Ge2SSe [Cc]
functional: PET-OMat-S (machine-learned potential)
remark: doubtful: it includes the strain energy of another functional's geometry
energy relative to the Pmn21 order: -2.063 meV/atom

ordered SnS0.5Se0.5 [P2_1/c, monoclinic]
functional: PBE
remark: doubtful: it includes the strain energy of another functional's geometry
energy relative to the Pmn21 order: 0.090 meV/atom